DFT results

r²SCAN gives an O atom (bonded to 1 In and 2 Zn; 3.29 Å from the defect) at interstitial H (charge -1; as a hydroxyl; nearest metals Zn at 2.6 Å, Zn at 2.6 Å, In at 2.7 Å, Ga at 2.8 Å and Ga at 3.1 Å) in low-density non-crystalline InGaZnO$_{4}$ (mass density 4.75 g/cm³) (remark: not checked against measurements; a learned potential made the glass; metals trap two of the electrons, and in HSE06 such forms are almost never as stable as charge +1; without the cell's charged background, about 0.2 eV higher per unit of positive charge; with the core hole its sign may differ) an O 1s XPS binding energy shift (initial-state approximation) referenced to the mean of all O sites in the defect-free film of -0.36 eV and an O 1s binding energy shift in the initial-state approximation, relative to the same atom without the defect of 0.08 eV.

HSE06 ΔSCF on r2SCAN+rVV10 geometries gives a Zr atom (in C9H17N2O3Zr; bonded to 2 N and 5 C, and to O of the surface) of the adsorbed product of the step O-Zr(C5H5)(NMe2)2* + O3 → O-Zr(C5H5)(NMe2)(NMeCH2-OOOH)* (earlier: ZrCp(NMe2)3 binds at O-H and loses NMe2 as HNMe2) on SiO$_{2}$(101) (α-cristobalite, single SiOH: 4.9 nm⁻²) (coverage 0.61 per nm²) (remark: not checked against measurements; the product may have lower forms; less sure for a transition metal in a compound) a core-level Zr 3d5/2 binding-energy shift (relative to Zr bonded to 3 N and 5 C in gaseous ZrCp(NMe2)3) of 1.37 eV.